First-principles data

- Ru4PdGa5 (P4/mmm), 99Ru Mössbauer spectrum: r²SCAN mean isomer shift against Ru metal -0.60 mm/s
- monoclinic Ca₄AsI₅ (C2/m, monoclinic): r²SCAN+rVV10 shifted to the HSE06 gap refractive index at long wavelengths 2.12, electronic permittivity 4.48, refractive index at 589 nm 2.23, birefringence at long wavelengths 0.016, birefringence at 589 nm 0.035, Abbe number 11
- monoclinic Rb₂KBiBr₆ (P2₁/c, monoclinic): r²SCAN shifted to the HSE06 gap+SOC onset of direct absorption at 1 per μm 3.42 eV, calculated onset above band gap 0.07 eV, onset of direct absorption at 10 per μm 3.42 eV, direct absorption at 589 nm 0.00 per μm, efficiency of an ideal solar cell 0.5 μm thick by direct absorption 1.6 %
- monoclinic Sr₈PdAu₂ (C2/m, monoclinic): r²SCAN electrons per atom (filled shells, Pd 4d) 9.8, band centre from the Fermi level (filled shells, Pd 4d) -3.11 eV, electrons per atom (filled shells, Au 5d) 9.9, band centre from the Fermi level (filled shells, Au 5d) -4.80 eV
- CaLa2Fe3O9 (Pnma): r²SCAN+U shifted to the HSE06 gap calculated onset above band gap 0.11 eV, onset of direct absorption at 10 per μm 1.25 eV, direct absorption at 589 nm 12 per μm, efficiency of an ideal solar cell 0.5 μm thick by direct absorption 24.2 %
- PtInGe (P4/nmm): r²SCAN states at the Fermi level 0.33 per eV per atom
- Pd4Cu2B (C2/m): r²SCAN resistivity times mean free path along worst axis 11.7 ×10⁻¹⁶ Ω m²
- monoclinic Na₃Cu(CO₃)(PO₄) (P2₁/m, monoclinic): r²SCAN+U formation energy -2.04 eV/atom